Calculated properties

wurtzite-structure GaN containing 4.17 at.% magnesium and 4.17 at.% tin relative to total cations, σ = 0, single SQS configuration, Ga44Mg2Sn2N48 by HSE06 (remark: not checked against measurements) => open-circuit LA velocity along c, vL^D 8.02 km s⁻¹
La-substituted wurtzite GaN (16.7% cation-site substitution), (0001) thin film under +2% biaxial strain, one quasirandom Ga40La8N48 supercell by LDA (remark: not checked against measurements) => open-circuit LA velocity along c, vL^D 6.71 km s⁻¹
Y-substituted wurtzite Ga0.75Sc0.25N (2.08% cation-site substitution), σ = 0, single SQS configuration, Ga35Sc12YN48 by HSE06 (remark: not checked against measurements) => open-circuit LA velocity along c, vL^D 7.30 km s⁻¹
wurtzite-structure GaN containing 12.5 at.% magnesium and 4.17 at.% molybdenum relative to total cations, σ = 0, single SQS configuration, Ga40Mg6Mo2N48 by PBEsol (remark: not checked against measurements) => open-circuit LA velocity along c, vL^D 7.47 km s⁻¹